Relaxed structures from a DFT study of interstitial H in amorphous In-Ta oxide (In:Ta = 5:1)

They can include metastable forms and reference structures, such as a clean host or a free molecule. Learned potentials proposed many of the starting structures, and made any amorphous part.

A periodic cell (HIn50O100Ta10, charge -1), relaxed in r2SCAN:
161
Lattice="12.9351 0 0 0 12.9351 0 0 0 12.9351" pbc="T T T"
In 2.294 1.328 0.036
In 9.907 8.192 0.055
In 10.137 3.46 0.158
In 3.204 4.722 0.266
Ta 11.348 0.588 0.432
In 6.951 5.849 0.564
O 2.88 8.374 0.58
O 9.713 12.35 0.837
O 3.468 2.849 0.981
O 0.242 10.059 1.056
O 6.146 8.78 1.193
O 11.389 4.688 1.287
O 8.589 6.951 1.282
O 7.112 11.863 1.339
In 5.385 0.051 1.353
O 6.255 1.998 1.399
O 0.133 6.573 1.413
O 3.926 11.291 1.459
O 10.531 1.965 1.643
O 12.315 12.444 1.624
O 9.865 9.318 1.808
In 1.075 8.278 1.873
O 2.79 5.705 2.016
In 1.594 11.632 2.004
O 1.997 0.75 2.075
In 4.296 9.332 2.099
In 11.514 10.484 2.29
O 5.946 5.298 2.382
In 7.819 8.94 2.448
In 5.09 3.306 2.481
In 8.643 12.16 2.687
O 0.818 3.936 2.901
Ta 12.309 5.266 2.869
O 2.343 9.557 2.857
In 9.1 5.885 3.137
O 8.584 3.876 3.204
In 0.786 1.871 3.29
O 5.284 0.11 3.414
O 10.999 6.682 3.373
In 10.127 2.445 3.657
O 12.674 9.128 3.65
O 10.471 11.639 3.707
O 3.536 3.68 3.83
Ta 2.376 5.323 3.832
O 7.673 7.338 3.808
O 7.982 10.47 3.824
O 0.671 6.372 3.929
In 5.569 6.689 3.912
O 5.27 8.798 3.868
O 11.879 1.344 4.074
O 11.337 4.163 4.105
O 0.86 11.753 4.088
O 8.123 0.55 4.299
O 6.12 2.626 4.424
O 3.606 6.511 4.442
Ta 6.25 0.73 4.817
In 1.533 9.809 4.769
In 11.897 7.766 4.989
O 3.316 10.857 5.115
In 12.011 12.451 5.092
O 1.629 1.461 5.171
In 7.584 3.944 5.185
In 9.462 10.481 5.294
O 9.033 5.548 5.376
O 6.34 5.733 5.646
In 5.149 9.957 5.628
O 9.338 2.717 5.734
In 3.12 2.812 5.686
O 1.802 4.533 5.654
O 9.89 8.46 5.777
In 2.464 12.595 5.779
O 4.384 1.009 5.877
In 7.987 7.339 5.925
H 11.206 10.942 5.932
O 1.971 8.209 5.988
O 5.925 11.906 5.977
In 10.646 4.515 6.099
O 11.796 6.311 6.49
O 6.987 9.137 6.498
In 9.058 0.829 6.734
O 11.176 0.55 6.793
O 6.841 1.126 6.823
O 12.37 9.111 6.774
O 0.635 11.78 6.775
O 8.836 11.684 6.9
O 12.123 3.639 7.162
In 0.593 5.166 7.248
O 3.984 6.575 7.223
O 4.109 3.425 7.327
O 7.126 3.841 7.388
In 5.319 5.089 7.438
Ta 5.209 0.153 7.524
O 4.249 9.314 7.482
In 12.67 1.723 7.611
Ta 2.817 7.913 7.615
O 3.48 12.279 7.662
In 10.708 8.041 7.77
O 1.771 1.378 7.94
O 8.697 6.926 7.883
Ta 0.168 10.42 8.036
In 7.555 10.506 8.003
O 1.495 6.626 8.407
O 1.702 9.559 8.37
O 6.014 11.711 8.727
O 8.867 1.586 8.79
Ta 7.965 3.257 8.934
O 8.976 9.193 8.893
O 6.37 6.156 9.037
O 4.875 1.272 9.101
In 3.105 2.73 9.051
O 9.398 4.359 9.139
O 1.168 3.883 9.15
O 11.569 6.853 9.247
O 11.628 9.651 9.182
Ta 7.702 7.502 9.389
In 4.547 9.931 9.423
In 2.108 12.769 9.365
O 12.023 1.601 9.582
O 0.413 11.612 9.645
O 3.93 4.536 9.741
O 3.351 8.035 9.724
O 6.51 9.034 9.693
In 2.09 5.486 10.129
In 10.305 0.712 10.236
O 3.681 11.683 10.262
O 6.82 3.54 10.357
In 10.42 5.609 10.413
O 9.028 12.012 10.385
In 9.948 10.204 10.484
In 12.446 8.149 10.645
In 5.523 0.051 10.711
O 2.161 1.578 10.74
O 8.843 6.974 10.715
In 5.387 5.489 10.817
In 0.241 2.737 10.898
O 1.029 6.88 11.341
O 1.304 9.362 11.293
O 11.525 4.147 11.459
O 7.16 0.923 11.636
Ta 2.739 8.118 11.618
O 4.284 9.386 11.62
O 6.156 11.242 11.741
O 11.515 12.427 11.746
O 3.486 6.281 11.773
O 6.44 7.029 11.787
O 11.368 9.531 11.862
In 0.099 11.009 11.905
O 10.075 1.664 12.05
O 1.435 4.268 12.005
O 11.194 6.845 12.037
In 6.446 9.15 12.047
O 8.545 9.614 12.08
In 3.641 11.279 12.328
In 8.093 12.028 12.389
O 4.296 0.409 12.502
In 6.797 2.775 12.463
In 12.75 5.506 12.631
O 5.441 4.469 12.662
O 1.734 12.066 12.706
O 0.001 1.693 12.813
O 8.261 4.235 12.861

A periodic cell (HIn50O100Ta10, charge -1), relaxed in HSE06:
161
Lattice="12.9351 0 0 0 12.9351 0 0 0 12.9351" pbc="T T T"
In 2.286 1.315 0.032
In 9.905 8.2 0.053
In 10.147 3.474 0.164
In 3.189 4.709 0.24
Ta 11.346 0.595 0.435
In 6.96 5.823 0.572
O 2.866 8.373 0.58
O 9.69 12.389 0.829
O 3.449 2.845 0.949
O 0.232 10.059 1.072
O 6.154 8.835 1.212
O 11.405 4.703 1.286
O 8.591 6.948 1.285
O 7.104 11.91 1.335
In 5.367 0.059 1.373
O 6.214 2.01 1.387
O 0.154 6.579 1.409
O 3.921 11.287 1.461
O 10.546 1.983 1.643
O 12.295 12.432 1.607
O 9.885 9.313 1.797
In 1.073 8.292 1.867
O 2.82 5.653 2.016
In 1.586 11.632 2.003
O 1.977 0.741 2.058
In 4.296 9.343 2.109
In 11.522 10.477 2.309
O 5.946 5.293 2.381
In 7.845 8.923 2.432
In 5.076 3.314 2.468
In 8.636 12.162 2.675
O 0.82 3.927 2.899
Ta 12.335 5.276 2.863
O 2.34 9.554 2.855
In 9.118 5.898 3.141
O 8.629 3.895 3.216
In 0.83 1.874 3.304
O 5.268 0.14 3.428
O 11.017 6.674 3.38
In 10.182 2.474 3.648
O 12.674 9.112 3.666
O 10.476 11.658 3.685
O 3.536 3.632 3.825
Ta 2.389 5.287 3.817
O 7.678 7.337 3.8
O 8.023 10.45 3.794
O 0.704 6.354 3.91
In 5.574 6.681 3.907
O 5.225 8.774 3.885
O 11.918 1.353 4.062
O 11.37 4.178 4.106
O 0.843 11.736 4.062
O 8.099 0.513 4.293
O 6.151 2.626 4.433
O 3.63 6.44 4.453
Ta 6.253 0.736 4.824
In 1.533 9.812 4.761
In 11.887 7.768 5.004
O 3.304 10.861 5.113
In 12.028 12.465 5.071
O 1.696 1.438 5.157
In 7.617 3.939 5.176
In 9.494 10.498 5.26
O 9.047 5.55 5.382
O 1.807 4.499 5.636
O 6.364 5.729 5.629
In 5.113 9.945 5.639
O 9.364 2.703 5.711
In 3.151 2.807 5.7
O 9.878 8.478 5.774
In 2.478 12.585 5.803
O 4.42 1.029 5.914
In 7.989 7.345 5.905
H 11.233 10.947 5.893
O 1.992 8.236 6.001
O 5.904 11.89 5.976
In 10.668 4.525 6.082
O 11.82 6.301 6.476
O 6.943 9.11 6.497
In 9.084 0.827 6.735
O 0.661 11.719 6.748
O 11.205 0.556 6.781
O 6.867 1.083 6.831
O 12.33 9.107 6.782
O 8.851 11.679 6.864
O 12.132 3.641 7.149
In 0.612 5.149 7.217
O 4.032 6.615 7.258
O 4.076 3.481 7.355
O 7.13 3.833 7.378
In 5.343 5.104 7.403
Ta 5.227 0.133 7.533
O 4.215 9.346 7.506
Ta 2.82 7.916 7.628
In 12.655 1.74 7.65
O 3.485 12.294 7.669
In 10.679 8.082 7.771
O 8.675 6.958 7.86
In 7.549 10.506 7.929
O 1.75 1.377 7.96
Ta 0.155 10.412 8.037
O 1.527 6.578 8.381
O 1.637 9.49 8.399
O 6.03 11.679 8.714
O 8.9 1.602 8.78
Ta 7.985 3.264 8.921
O 8.933 9.217 8.893
O 4.882 1.249 9.103
In 3.092 2.728 9.064
O 9.405 4.376 9.12
O 6.363 6.133 9.05
O 1.157 3.869 9.166
O 11.532 6.907 9.247
O 11.593 9.69 9.175
Ta 7.681 7.499 9.369
In 4.562 9.923 9.446
In 2.118 12.769 9.371
O 12.008 1.624 9.604
O 0.429 11.615 9.618
O 3.337 8.049 9.738
O 6.477 8.986 9.723
O 3.893 4.49 9.846
In 2.068 5.475 10.132
In 10.307 0.727 10.263
O 3.688 11.678 10.267
O 6.866 3.525 10.351
In 10.416 5.628 10.394
O 9.05 12.032 10.43
In 9.913 10.205 10.487
In 12.433 8.176 10.639
In 5.506 0.042 10.727
O 2.154 1.569 10.745
O 8.804 6.946 10.686
In 5.366 5.506 10.829
In 0.235 2.746 10.916
O 1.011 6.893 11.309
O 1.282 9.363 11.317
O 11.505 4.179 11.458
O 7.126 0.93 11.643
Ta 2.721 8.121 11.622
O 4.268 9.389 11.635
O 6.177 11.23 11.721
O 3.459 6.292 11.781
O 6.409 7.018 11.846
O 11.356 9.549 11.842
O 11.534 12.445 11.755
In 0.086 11.011 11.922
O 1.4 4.294 12.008
O 11.179 6.868 12.024
O 10.086 1.683 12.06
In 6.443 9.141 12.06
O 8.542 9.578 12.073
In 3.629 11.273 12.336
In 8.072 12.063 12.392
O 4.287 0.383 12.514
In 6.79 2.779 12.461
In 12.729 5.536 12.622
O 5.444 4.463 12.65
O 1.729 12.049 12.711
O 12.933 1.699 12.81
O 8.258 4.21 12.897

A periodic cell (HIn50O100Ta10, charge -1), relaxed in r2SCAN:
161
Lattice="12.9351 0 0 0 12.9351 0 0 0 12.9351" pbc="T T T"
In 2.346 1.316 0.037
O 8.259 4.219 0.007
In 10.018 8.072 0.082
In 10.094 3.366 0.217
In 3.217 4.736 0.214
Ta 11.476 0.544 0.547
In 6.975 5.89 0.482
O 2.882 8.379 0.568
O 3.489 2.866 0.927
O 0.219 10.104 1.099
O 9.947 12.099 1.116
O 6.169 8.778 1.153
In 5.408 0.099 1.303
O 6.238 2.063 1.288
O 11.358 4.656 1.321
O 8.598 6.918 1.295
O 7.282 12.217 1.322
O 0.045 6.616 1.394
O 4.018 11.282 1.433
O 10.583 1.94 1.736
O 9.928 9.206 1.832
O 2.744 5.71 1.946
In 1.035 8.296 1.87
O 12.404 12.495 1.864
In 1.61 11.634 2.042
O 2.074 0.749 2.086
In 4.313 9.32 2.083
O 5.948 5.342 2.316
In 11.441 10.534 2.318
In 5.125 3.344 2.432
In 7.88 8.851 2.362
O 2.349 9.578 2.829
In 8.715 12.201 2.801
O 0.793 3.943 2.89
Ta 12.276 5.281 2.899
O 8.589 3.86 3.236
In 9.088 5.863 3.18
In 0.82 1.88 3.264
O 5.291 0.099 3.357
O 10.967 6.717 3.361
O 7.888 10.474 3.644
In 10.215 2.543 3.725
O 12.682 9.13 3.651
O 3.558 3.71 3.774
Ta 2.369 5.343 3.772
O 7.678 7.346 3.831
O 0.676 6.389 3.886
In 5.574 6.685 3.884
O 5.268 8.794 3.862
O 11.925 1.385 4.11
O 10.514 11.402 4.118
O 11.343 4.265 4.217
O 0.912 11.745 4.151
O 6.127 2.609 4.379
O 3.591 6.558 4.352
O 8.112 0.448 4.451
Ta 6.178 0.716 4.807
In 1.542 9.758 4.758
In 11.816 7.816 4.984
O 1.662 1.46 5.142
O 3.299 10.821 5.139
In 12.082 12.493 5.088
In 7.583 3.902 5.218
In 9.016 10.308 5.349
O 9.011 5.526 5.416
In 3.135 2.828 5.624
O 1.841 4.559 5.604
O 6.311 5.723 5.635
In 5.155 9.967 5.603
O 9.347 2.693 5.744
O 4.365 0.987 5.837
O 9.837 8.435 5.793
In 2.447 12.579 5.772
In 7.934 7.269 5.967
O 1.892 8.15 5.988
O 5.908 11.899 5.954
In 10.562 4.538 6.338
O 7.154 9.28 6.381
O 11.794 6.36 6.498
In 9.02 0.746 6.62
O 12.197 9.329 6.718
O 11.148 0.462 6.761
O 6.777 1.125 6.794
O 0.538 11.853 6.783
O 8.895 11.589 6.974
O 12.211 3.59 7.069
In 0.605 5.175 7.171
O 3.924 6.508 7.163
O 4.108 3.379 7.294
O 7.123 3.838 7.409
In 5.308 5.058 7.448
O 4.301 9.238 7.434
Ta 5.211 0.173 7.53
Ta 2.807 7.876 7.586
O 3.471 12.268 7.639
In 12.603 1.671 7.656
In 10.684 8.081 7.802
O 8.623 6.991 7.922
O 1.716 1.359 7.975
Ta 0.145 10.471 8.062
In 7.589 10.459 8.15
O 1.681 9.571 8.263
O 1.481 6.613 8.397
O 9.659 4.428 8.511
O 8.761 1.562 8.604
O 6.048 11.755 8.718
Ta 8.157 3.342 8.905
In 3.076 2.73 9.018
O 6.292 6.303 8.956
O 9.044 9.159 9.03
O 4.811 1.248 9.11
O 1.153 3.87 9.165
O 11.563 6.821 9.215
O 11.677 9.639 9.235
In 4.536 9.888 9.384
In 2.159 12.761 9.37
Ta 7.716 7.47 9.509
O 11.922 1.615 9.633
O 3.925 4.544 9.685
O 3.341 8.056 9.681
O 6.539 9.122 9.662
O 0.452 11.628 9.664
In 2.076 5.481 10.119
In 10.046 1.071 10.288
O 6.915 3.772 10.252
In 10.486 5.388 10.256
O 3.727 11.647 10.254
H 9.312 3.035 10.505
O 9.132 12.096 10.509
O 8.812 6.536 10.636
In 12.442 8.082 10.636
In 10.014 10.256 10.596
In 5.578 0.007 10.687
In 5.406 5.519 10.731
O 2.154 1.565 10.758
In 0.266 2.699 10.9
O 1.353 9.368 11.27
O 1.059 6.885 11.354
O 7.187 1.06 11.461
O 11.509 4.022 11.502
O 6.507 7.099 11.645
Ta 2.768 8.126 11.612
O 4.338 9.39 11.609
O 3.514 6.29 11.722
O 6.359 11.329 11.815
O 11.197 6.736 11.944
O 11.439 9.462 11.904
In 0.145 10.952 11.946
O 11.597 12.37 11.936
O 1.422 4.268 11.996
In 6.519 9.241 12.033
O 8.637 9.297 11.967
O 9.898 1.37 12.344
In 6.789 2.865 12.344
In 3.644 11.265 12.326
O 4.322 0.39 12.451
In 8.264 12.383 12.454
O 5.451 4.54 12.593
In 12.723 5.46 12.655
O 1.762 12.062 12.74
O 0.021 1.692 12.879

A periodic cell (HIn50O100Ta10, charge -1), relaxed in HSE06:
161
Lattice="12.9351 0 0 0 12.9351 0 0 0 12.9351" pbc="T T T"
In 2.287 1.292 0.039
In 10.156 3.483 0.087
O 8.25 4.21 0.106
In 10.03 8.15 0.145
In 3.225 4.708 0.197
Ta 11.358 0.606 0.437
In 6.979 5.881 0.536
O 2.876 8.373 0.578
O 3.461 2.83 0.899
O 9.642 12.439 0.856
O 6.16 8.758 1.205
O 0.298 9.987 1.219
O 6.219 2.035 1.319
O 11.387 4.682 1.292
O 8.615 6.957 1.319
O 7.08 11.96 1.306
In 5.353 0.096 1.359
O 0.106 6.578 1.407
O 3.925 11.245 1.476
O 10.598 2.01 1.621
O 12.151 12.33 1.585
O 2.789 5.661 1.948
O 9.977 9.346 1.865
In 1.137 8.182 1.988
In 1.714 11.553 2.036
O 1.965 0.689 2.056
In 4.328 9.299 2.134
In 5.138 3.332 2.446
O 5.956 5.329 2.352
In 7.912 8.841 2.367
In 11.65 10.438 2.589
In 8.65 12.115 2.654
O 0.801 3.9 2.876
Ta 12.294 5.25 2.879
O 2.401 9.473 2.941
In 9.098 5.844 3.2
In 0.829 1.865 3.267
O 8.593 3.855 3.27
O 5.201 0.206 3.402
O 10.981 6.676 3.362
In 10.207 2.524 3.646
O 7.888 10.449 3.637
O 12.726 8.962 3.749
O 3.555 3.616 3.753
Ta 2.389 5.267 3.755
O 7.674 7.329 3.823
O 0.559 11.547 3.817
O 0.718 6.313 3.868
In 5.58 6.673 3.92
O 5.234 8.777 3.939
O 11.904 1.332 4.005
O 10.479 11.412 4.127
O 11.345 4.219 4.171
O 8.06 0.424 4.255
O 3.62 6.441 4.381
O 6.161 2.619 4.456
Ta 6.239 0.714 4.794
In 1.483 9.853 4.82
In 11.76 7.742 5.043
O 1.71 1.385 5.098
O 3.25 10.946 5.084
In 12.066 12.499 5.063
In 7.63 3.887 5.263
In 8.998 10.342 5.343
O 9.036 5.518 5.414
In 3.167 2.797 5.63
O 1.86 4.489 5.579
In 5.087 10.007 5.623
O 9.382 2.621 5.715
O 6.351 5.718 5.659
O 9.795 8.443 5.776
O 4.425 1.039 5.946
In 7.941 7.284 5.939
O 5.899 11.92 5.931
In 2.525 12.637 5.949
O 1.958 8.246 6.024
In 10.596 4.5 6.316
O 7.15 9.32 6.391
O 11.826 6.29 6.504
O 0.625 11.553 6.461
O 12.083 9.264 6.748
O 11.254 0.435 6.806
In 9.111 0.799 6.769
O 6.906 1.066 6.814
O 12.28 3.55 6.975
O 8.914 11.639 6.964
In 0.645 5.137 7.138
O 4.015 6.598 7.221
O 4.082 3.462 7.298
In 5.338 5.077 7.445
O 7.169 3.829 7.476
O 4.263 9.327 7.465
Ta 5.294 0.183 7.551
Ta 2.82 7.902 7.622
In 12.696 1.696 7.662
O 3.57 12.231 7.714
In 10.621 8.106 7.83
O 1.809 1.318 7.867
O 8.583 7.035 7.895
Ta 0.111 10.443 8.018
In 7.607 10.491 8.135
O 9.721 4.485 8.351
O 1.533 6.556 8.357
O 1.586 9.507 8.353
O 6.086 11.757 8.729
O 8.957 1.693 8.794
In 3.109 2.737 9.01
Ta 8.246 3.436 8.961
O 6.313 6.228 9.011
O 9.022 9.195 9.025
O 4.846 1.266 9.106
O 1.196 3.839 9.141
O 11.507 6.886 9.243
O 11.677 9.702 9.28
O 0.373 11.875 9.257
In 4.551 9.914 9.423
In 2.186 12.781 9.375
Ta 7.674 7.493 9.473
O 11.998 1.684 9.593
O 3.311 8.112 9.703
O 6.521 9.098 9.673
O 3.923 4.511 9.765
In 2.087 5.471 10.112
In 10.423 5.43 10.241
In 10.361 0.7 10.262
O 6.923 3.706 10.295
O 3.7 11.652 10.283
O 9.062 12.028 10.434
H 9.231 3.945 10.604
O 8.84 6.751 10.633
In 12.418 8.131 10.648
In 9.974 10.221 10.619
In 5.486 0.041 10.724
O 2.176 1.559 10.72
In 5.42 5.473 10.779
In 0.289 2.744 10.909
O 1.044 6.91 11.291
O 1.292 9.413 11.346
O 11.62 4.135 11.456
O 7.096 1.002 11.572
Ta 2.72 8.137 11.628
O 4.306 9.38 11.632
O 3.493 6.313 11.728
O 6.489 7.063 11.715
O 6.251 11.255 11.7
O 11.554 12.378 11.758
O 11.394 9.485 11.943
O 1.445 4.309 11.977
O 11.186 6.809 11.986
O 10.071 1.621 12.068
In 6.482 9.186 12.078
O 8.598 9.435 12.102
In 0.027 10.902 12.246
In 3.606 11.229 12.345
In 6.817 2.852 12.395
In 8.06 12.217 12.392
O 4.264 0.335 12.509
O 5.458 4.518 12.638
In 12.746 5.533 12.621
O 1.723 12.015 12.746
O 0.03 1.652 12.806

A periodic cell (HIn50O100Ta10, charge -1), relaxed in r2SCAN:
161
Lattice="12.9351 0 0 0 12.9351 0 0 0 12.9351" pbc="T T T"
In 10.458 8.8 0.011
In 2.299 0.423 0.251
O 2.09 2.469 0.409
O 7.85 4.233 0.354
O 2.794 8.071 0.643
O 2.102 11.246 0.589
O 11.37 4.561 0.778
In 6.844 6.066 0.797
O 12.556 9.225 0.91
O 11.886 11.844 0.855
O 0.189 6.31 1.167
Ta 11.444 0.765 1.3
O 6.242 8.428 1.271
O 9.648 12.718 1.283
O 10.044 2.259 1.469
O 8.631 6.885 1.488
O 5.911 1.992 1.556
O 7.103 11.858 1.567
O 0.421 0.857 1.661
O 2.768 5.264 1.753
O 9.831 9.565 1.842
O 4.417 10.809 1.788
In 5.313 12.913 1.765
In 0.968 8.034 2.007
In 4.287 8.763 2.178
O 3.195 0.447 2.26
Ta 12.168 5.029 2.429
O 5.789 5.474 2.531
In 7.98 8.729 2.522
In 11.729 10.454 2.467
In 1.795 2.037 2.677
In 2.529 11.43 2.709
O 0.686 3.843 2.83
In 5.649 3.462 2.899
In 8.694 11.906 2.907
O 10.959 6.479 3.061
O 2.342 9.211 3.059
In 8.992 5.643 3.17
O 11.335 1.122 3.303
O 7.973 3.787 3.419
O 0.534 11.454 3.438
In 9.534 2.268 3.483
O 3.45 3.359 3.564
O 10.925 4.01 3.631
Ta 2.298 5.204 3.56
O 0.643 6.278 3.596
O 12.574 8.934 3.803
O 5.501 12.522 3.835
O 3.505 6.5 4.032
O 7.64 7.205 3.974
O 8.12 10.221 4.017
O 10.713 11.575 3.954
O 5.233 8.751 4.072
O 8.128 0.634 4.153
In 5.539 6.686 4.273
In 12.484 0.033 4.646
O 1.539 1.156 4.644
O 6.076 2.446 4.727
In 11.803 7.336 4.749
In 1.172 9.931 4.885
O 3.023 11.148 4.881
Ta 6.411 0.589 5.049
In 9.794 10.349 5.299
O 1.932 4.478 5.393
O 9.129 5.324 5.401
In 4.768 10.164 5.458
In 3.024 2.658 5.567
In 7.597 3.787 5.574
O 9.981 8.235 5.577
O 9.393 2.516 5.78
In 10.824 4.202 5.775
O 6.399 5.604 5.828
O 4.45 0.771 6.042
In 8.16 7.115 5.983
O 1.646 8.479 6.242
O 0.597 11.601 6.174
In 2.403 12.727 6.195
O 11.95 6.004 6.251
O 6 11.591 6.279
O 8.857 11.775 6.538
O 11.636 0.426 6.646
O 11.395 10.142 6.694
O 12.333 3.37 6.779
O 4.035 6.737 6.829
In 9.574 0.726 7.029
O 6.913 0.871 6.973
O 4.27 3.397 7.021
In 0.726 5.025 6.992
O 7.095 8.63 7.129
O 2.083 1.659 7.239
O 4.077 9.486 7.365
In 5.191 5.14 7.539
Ta 2.832 7.9 7.549
O 7.058 3.723 7.62
In 10.53 8.49 7.648
In 7.481 10.673 7.609
Ta 5.245 0.127 7.744
O 9.005 6.987 7.925
Ta 12.317 11.476 7.863
In 0.084 1.907 8.011
O 3.472 12.228 7.991
O 1.574 6.555 8.205
O 0.574 12.834 8.599
O 1.36 3.849 8.658
In 3.282 2.754 8.758
O 8.98 9.614 8.784
O 10.767 11.979 8.799
O 9.031 1.686 8.864
O 0.112 10.113 8.866
O 6.105 11.688 8.912
O 6.307 6.275 8.98
O 11.591 7.475 9.012
Ta 7.502 7.745 9.007
Ta 8.024 3.308 9.135
O 5.045 1.272 9.234
O 9.298 4.571 9.181
O 4.035 4.674 9.407
In 4.537 9.95 9.387
O 3.133 8.286 9.503
O 6.396 9.083 9.805
In 2.21 12.652 9.811
O 12.074 2.189 9.871
In 2.009 5.4 9.932
In 10.215 6.272 10.03
H 11.678 3.929 10.231
O 2.416 1.739 10.342
In 12.736 8.591 10.324
In 9.856 10.752 10.333
O 6.833 3.641 10.533
O 8.535 7.388 10.5
O 3.777 11.507 10.554
O 11.475 4.748 10.74
In 10.282 1.464 10.78
In 5.4 5.387 10.841
In 5.572 12.842 10.904
O 1.011 6.997 11.028
O 9.479 12.544 11.215
In 0.617 2.209 11.44
O 1.469 9.463 11.431
O 11.529 10.004 11.367
O 3.361 6.168 11.533
O 1.202 4.302 11.631
O 1.002 12.782 11.568
Ta 2.751 8.03 11.676
O 4.383 9.051 11.669
O 7.094 0.93 11.833
O 11.147 7.233 11.779
O 6.298 6.876 11.944
In 6.71 8.98 12.028
O 6.215 11.072 11.961
O 8.717 9.858 12.079
In 12.591 5.737 12.22
O 11.795 1.582 12.52
O 4.978 4.152 12.53
In 0.272 10.915 12.491
In 6.535 2.747 12.614
In 4.065 10.893 12.644
O 4.363 0.114 12.695
In 9.75 3.454 12.741
In 8.138 12.091 12.738
In 2.947 4.323 12.909

A periodic cell (HIn50O100Ta10, charge -1), relaxed in HSE06:
161
Lattice="12.9351 0 0 0 12.9351 0 0 0 12.9351" pbc="T T T"
In 2.271 0.394 0.265
O 2.054 2.436 0.348
O 7.802 4.183 0.345
O 2.102 11.231 0.596
O 2.8 8.063 0.654
O 11.41 4.495 0.758
In 6.851 6.026 0.798
O 12.579 9.192 0.91
O 11.902 11.805 0.866
O 0.194 6.281 1.147
Ta 11.429 0.715 1.304
O 6.264 8.46 1.28
O 9.661 12.647 1.268
O 5.835 2.02 1.542
O 10.007 2.197 1.478
O 8.597 6.822 1.534
O 7.093 11.946 1.545
In 5.283 -0.001 1.749
O 0.406 0.841 1.664
O 2.805 5.227 1.77
O 9.867 9.465 1.818
O 4.41 10.823 1.774
In 0.976 8.002 2.01
In 4.313 8.796 2.175
O 3.16 0.432 2.256
Ta 12.194 5.003 2.405
O 5.82 5.449 2.546
In 8.016 8.694 2.514
In 11.721 10.398 2.457
In 1.763 1.99 2.718
In 2.519 11.407 2.705
O 0.709 3.819 2.809
In 5.638 3.451 2.92
In 8.664 11.925 2.896
O 2.352 9.188 3.05
O 10.969 6.424 3.06
In 8.992 5.634 3.206
O 11.322 1.085 3.296
O 8.011 3.78 3.441
O 0.529 11.411 3.423
In 9.553 2.26 3.497
O 3.442 3.318 3.588
O 10.978 3.969 3.633
Ta 2.306 5.165 3.565
O 0.665 6.249 3.563
O 12.584 8.899 3.814
O 5.499 12.585 3.812
O 10.708 11.53 3.915
O 7.655 7.215 4.007
O 8.148 10.218 3.967
O 3.545 6.393 4.089
O 5.19 8.729 4.091
O 8.131 0.625 4.172
In 5.565 6.678 4.268
In 12.461 12.916 4.624
O 1.498 1.137 4.66
O 6.105 2.463 4.738
In 11.763 7.326 4.74
In 1.176 9.921 4.877
O 3.019 11.149 4.872
Ta 6.403 0.6 5.053
In 9.783 10.376 5.296
O 1.902 4.448 5.395
O 9.166 5.318 5.413
In 4.729 10.143 5.477
In 3.058 2.683 5.598
In 7.624 3.797 5.585
O 9.981 8.259 5.596
O 9.406 2.514 5.774
In 10.864 4.169 5.756
O 6.421 5.616 5.84
O 4.455 0.779 6.03
In 8.184 7.102 6.005
O 0.601 11.605 6.136
O 11.969 5.974 6.202
O 1.687 8.492 6.234
In 2.38 12.749 6.173
O 5.97 11.582 6.259
O 11.532 0.286 6.571
O 8.832 11.767 6.552
O 11.367 10.174 6.718
O 12.315 3.368 6.866
O 4.016 6.718 6.886
In 9.537 0.734 7.017
O 6.891 0.854 6.981
O 4.327 3.412 7.038
In 0.722 5.041 6.988
O 7.12 8.633 7.137
O 2.145 1.693 7.234
O 4.088 9.467 7.381
O 7.154 3.769 7.639
In 5.218 5.157 7.555
Ta 2.826 7.9 7.563
In 7.45 10.681 7.606
Ta 5.21 0.106 7.732
In 10.451 8.577 7.677
Ta 12.294 11.56 7.812
O 9.011 7 7.946
O 3.442 12.228 7.959
In 0.227 2.048 8.15
O 1.527 6.585 8.214
O 0.552 12.933 8.54
O 1.423 3.882 8.627
In 3.341 2.776 8.778
O 8.928 9.666 8.816
O 0.254 10.246 8.786
O 9.073 1.726 8.866
O 6.071 11.676 8.894
O 10.798 11.954 8.856
O 6.311 6.282 9.001
Ta 7.488 7.765 9.013
O 11.524 7.675 9.087
O 5.012 1.242 9.226
Ta 8.044 3.327 9.185
O 9.276 4.603 9.398
O 4.017 4.702 9.414
In 4.511 9.944 9.402
O 3.092 8.31 9.506
O 6.352 9.066 9.817
In 2.16 12.64 9.786
O 12.105 2.24 9.948
In 1.948 5.429 9.945
H 11.796 4.066 10.112
In 10.236 6.34 10.053
In 12.904 8.721 10.166
O 2.331 1.74 10.259
O 11.864 5.019 10.313
In 9.875 10.752 10.368
O 6.775 3.599 10.517
O 8.52 7.444 10.494
O 3.756 11.52 10.531
In 10.323 1.471 10.795
In 5.372 5.398 10.847
In 5.545 12.827 10.896
O 0.983 7.069 11.046
O 9.474 12.563 11.212
O 11.564 9.929 11.337
O 1.518 9.514 11.424
In 0.628 2.217 11.507
O 3.332 6.19 11.517
O 1.008 12.748 11.566
O 1.208 4.327 11.653
Ta 2.746 8.033 11.702
O 4.37 9.056 11.68
O 7.046 0.925 11.827
O 10.946 7.043 11.933
O 6.284 6.863 11.974
In 6.714 8.979 12.03
O 6.202 11.066 11.952
O 8.723 9.874 12.085
In 12.558 5.748 12.188
O 11.787 1.52 12.535
O 4.923 4.134 12.49
In 0.278 10.885 12.505
In 6.469 2.734 12.596
In 4.05 10.899 12.63
O 4.333 0.105 12.687
In 8.122 12.102 12.718
In 9.708 3.421 12.791
In 2.919 4.309 12.921
In 10.48 8.768 12.913
